1. F/W(100) (single adatom): RPBE (remark: not checked against measurements) adatom binding energy relative to the free atom (negative = bound) -5.291 eV
2. isolated O adatom on clean wurtzite ZnO(10-10): rev-vdW-DF2 (remark: not checked against measurements) adatom binding energy relative to the free atom (negative = bound) -2.143 eV
3. single Mn adatom on monolayer WS2: rev-vdW-DF2 (remark: the same calculation in r2SCAN+rVV10 missed its lab check on metal adatoms; functionals disagree on its spin) adatom binding energy relative to the free atom (negative = bound) -0.726 eV
4. adsorbed Ti monomer on compressively strained Al(111) (3%, biaxial): r²SCAN+rVV10 (remark: this method missed its lab check on metal adatoms; functionals disagree on its spin) adatom binding energy relative to the free atom (negative = bound) -2.779 eV
5. W/Ta(100) (single adatom): r²SCAN+rVV10 (remark: this method missed its lab check on metal adatoms) adatom binding energy relative to the free atom (negative = bound) -7.321 eV
6. Hf/Fe(100) (single adatom): r²SCAN+rVV10 (remark: this method missed its lab check on metal adatoms) adatom binding energy relative to the free atom (negative = bound) -5.686 eV
7. isolated V adatom on a 1T-ZrS2 monolayer: rev-vdW-DF2 (remark: the same calculation in r2SCAN+rVV10 missed its lab check on metal adatoms) adatom binding energy relative to the free atom (negative = bound) -4.353 eV
8. adsorbed Al monomer on compressively strained Rh(111) (1.5%, biaxial): r²SCAN+rVV10 (remark: this method missed its lab check on metal adatoms; the slab's magnetism may be an artefact) adatom binding energy relative to the free atom (negative = bound) -4.653 eV
9. a single Co adatom on Cu(111) with W in a quarter of its top layer: r²SCAN+rVV10 (remark: this method missed its lab check on metal adatoms; the adatom is metastable, as it's lower once it enters or rearranges the surface; functionals disagree on its spin; the added element's arrangement is assumed) adatom binding energy relative to the free atom (negative = bound) -3.693 eV
10. single Nb adatom on monolayer MoTe2: DFT (PBEsol) (remark: the same calculation in r2SCAN+rVV10 missed its lab check on metal adatoms; a closer site of lower spin may have been missed; the adatom is metastable, as it's lower once it enters or rearranges the surface) adatom binding energy relative to the free atom (negative = bound) -2.649 eV
11. lone W adatom on the Mg-alloyed Mo(110) surface, with Mg in 25% of top-layer sites: r²SCAN+rVV10 (remark: this method missed its lab check on metal adatoms; the added element's arrangement is assumed) adatom binding energy relative to the free atom (negative = bound) -6.651 eV